Simulation summary

* bare α-Al2O3 (0001) substrate, surface Al atom (bonded to 3 O, and to F of the adsorbate; 0.3 Å above the adsorbate-free surface's top heavy atom; one of 3 alike) beside intact adsorbed TiF4, adsorbed at an areal density of 0.73/nm²: PBEsol ΔSCF on r2SCAN+rVV10 geometries (remark: its lab check passed, but had no case like this; partly dissociated, with a bond stretched by over 18%) aluminum 2p3/2 core-electron binding energy shift (ΔCEBE) from the same level in the substrate 0.52 eV
* AlN(0001), with three F for every four top Al atoms, surface Al atom (bonded to F and 3 N; 1.7 Å below the adsorbate-free surface's top heavy atom) beside intact adsorbed NH3, coverage 1.00 per nm²: PBEsol ΔSCF on r2SCAN+rVV10 geometries (remark: its lab check passed, but had no case like this; the slab has an unscreened polarization field; the slab's own field lowers the top's lines by roughly 0.55 eV against the substrate's; a bond of the surface opens) aluminum 2p3/2 core-electron binding energy shift (ΔCEBE) from the same level in the substrate -0.22 eV
* amorphous Ta2O5 with 4.7 OH per nm², Al atom (in C2H6AlO; bonded to O and C, and to 2 O of the surface) of the adsorbed product of the step O-AlEt2* + H2O → O-AlEt(OH)* + C2H6 (earlier: AlEt3 monomer binds at O-H and loses Et as C2H6), coverage 0.79 per nm²: r2SCAN ΔSCF on r2SCAN+rVV10 geometries (remark: not checked against measurements; one small patch, and a learned potential made the glass; the surface is metastable, as it has a lower form; the product may have lower forms) ΔEB(Al 2p3/2) vs. gas-phase Al(C2H5)3 (Al bonded to 3 C) -1.51 eV, initial-state part of the Al 2p3/2 shift (relative to Al bonded to 3 C in gaseous AlEt3) -0.66 eV, final-state (screening) part of the Al 2p3/2 shift (relative to Al bonded to 3 C in gaseous AlEt3) -0.85 eV
* bare W(110) surface, Al atom (bonded to 3 C, and to 3 W of the surface) of intact adsorbed AlEt3, adsorbed at an areal density of 0.88/nm²: RPBE ΔSCF on r2SCAN+rVV10 geometries (remark: not checked against measurements; at best metastable, as a reacted form is lower) core-level Al 2p3/2 binding-energy shift (relative to Al bonded to 3 C in gaseous AlEt3, after adding the adsorbate-free surface's work function) -1.74 eV